Computed values

K2Pb2O3 in I213 was studied in vdW-DF-cx, where its crystal density equals 6.05 g cm⁻³ and its E_hull (compound itself excluded from the hull) equals -46 meV/atom. In experiments on it, the density is 5.98 g/cm³ (cubic).
A neutral oxygen-site vacancy (V_O) in NbSbO₅ in Cc (O-rich conditions) was studied in DFT-PBEsol, where its energy of formation equals 2.45 eV.
Within DFT-r2SCAN, AlZnCu₄ in P4/nmm is found to have a formation energy per atom of -0.17 eV/atom.
Within DFT-r2SCAN, SrGe(101) in P2₁/c is found to have a surface formation energy of 0.64 J m⁻².
Within r2SCAN+rVV10, BeZnCd₂S₄ in I4̄ is found to have a G-modulus of 29 GPa and a Young's modulus of 77 GPa.
AgSbO3 in R-3c was studied in DFT-HSE06, where its computed VBM–CBM gap equals 1.05 eV. When AgSbO3 (phase not stated) is measured, the band gap is 2.58 eV.
Sc₁₂CsSi₂Te₁₂ in P2/m was studied in r2SCAN+rVV10, where its surface energy of the most stable facet and termination equals 0.37 J m⁻².
Ag16B15NO32 in P1 (start: r²SCAN) was studied in GW (G₀W₀@r2SCAN), where its computed VBM–CBM gap equals 2.96 eV.